Calculated properties

## Y2PaRh2 (space group C2/c)
anisotropic Eliashberg theory in r2SCAN results
Tc within anisotropic Migdal-Eliashberg theory at the r2SCAN level: 3.7 K

## NiIrBe₃ (space group No. 107)
DFT (r2SCAN) results
bulk resistivity at room temperature: 12.1 uOhm cm

## Sr₂RhCd (space group No. 225)
DFT (r2SCAN) results
crystal density: 5.94 g/cm3
decomposition energy (negative if stable): 166 meV per atom
E_coh per atom: 2.68 eV atom⁻¹
electronic density of states at the Fermi level N(E_F): 0.63 per eV per atom

## Cu₂MgZrO₄ (space group No. 10)
DFT (r2SCAN) results
electronic contribution to the dielectric constant from r2SCAN: 5.34

## SbAs₂Se₆ (space group No. 15)
r2SCAN+rVV10 results
width of the photon-energy range with indefinite permittivity: 0.00 eV
C* (CIE L*C*h): 4
CIE L*: 75
a* (+ red, − green): -2
CIELAB b*: -3
minimum principal-axis plasma energy ħω_p,min: 1.40 eV

## Lu₃GaN (space group No. 221), spin-orbit: if heavy
Ziman's formula (on r2SCAN's electron-phonon coupling, with PBEsol's spin-orbit correction) results
temperature coefficient of the phonon-limited resistivity at 300 K (r2SCAN, with any spin-orbit correction): 0.371 % per K

## ScNbN₂ (space group No. 141)
DFT (r2SCAN) results
rigidity modulus: 174 GPa
Young's modulus: 430 GPa

## Pb₄Sn₂TaSbO₁₃ (space group No. 5)
r2SCANh results
calculated bandgap energy: 2.60 eV

## WBSe3 (space group R3m), temperature: 300
Boltzmann equation in the hybrid HSE06+D3 results
average lattice thermal conductivity at 300 K from the Boltzmann transport equation (HSE06): 59.30 W/m·K
mean relative phonon linewidth at 300 K (BTE, HSE06): 0.15 %
proportion of lattice thermal conductivity due to interband phonon tunnelling at 300 K (Boltzmann transport, HSE06): 0.14 %

## LiCuH2 (space group R-3m)
DFT (r2SCAN) results
calculated bandgap energy: 0.73 eV

## Na₂FeRhO₄ (space group No. 10), gap: HSE06, wavelength: 193, thickness: 500
r2SCAN+U with independent particles and HSE06's gap, at long wavelengths results
long-wavelength refractive index (IPA): 2.18
Δn(ω→0) in the IPA: 0.294

## Cs₄ZnGa₂SnTe₈ (space group No. 9)
hybrid DFT (HSE06) results
calculated min. direct gap: 1.45 eV
bandgap calculated with spin–orbit coupling (SOC): 1.33 eV

## ordered Hf₀.₅Ti₀.₅O₂ (space group No. 14)
hybrid DFT (HSE06) results
calculated min. direct gap: 4.71 eV
bandgap calculated with spin–orbit coupling (SOC): 4.67 eV
experiment: Hf0.5Ti0.5O2 (orthorhombic, Pbcn): optical gap 3.42 eV (nanostructure, nanocrystalline sputtered film, allowed indirect transition, optical transmission)

## chalcopyrite CuAlS2 (space group I-42d), temperature: 300
hybrid DFT (HSE06) results
HSE06 BTE lattice thermal conductivity κ_L in the best-conducting direction at 300 K: 6.13 W/m·K
directionally averaged lattice thermal conductivity κ_L of the isotopically pure crystal at 300 K from the HSE06 phonon BTE: 6.10 W/m·K
proportion of heat-carrying phonon scattering due to 4-phonon interactions at 300 K (Peierls-Boltzmann equation, HSE06 hybrid functional): 14.6 %
phonon mean free path at 50% cumulative lattice thermal conductivity at 300 K (BTE, HSE06): 200.9 nm
lattice thermal conductivity along the a axis at 300 K from the Boltzmann transport equation with HSE06: 6.05 W/m·K
lattice thermal conductivity along the b axis at 300 K from the Boltzmann transport equation with HSE06: 6.05 W/m·K

## K₈SnBi₄ (space group No. 227)
r2SCAN+rVV10 results
rigidity modulus: 8 GPa
Young's modulus: 19 GPa

## CsVN₂ (space group No. 227)
DFT (r2SCAN) results
heat of formation: -0.96 eV atom⁻¹